DFT results

1. orthorhombic Li₅(B₂H₇)₂(BH₄)₃ in Cmmm, #65: r2SCAN average volume per atom 9 A^3/atom
2. orthorhombic Cu₂TaO₄ in Pnma, #62: r2SCAN+rVV10 average volume per atom 11 A^3/atom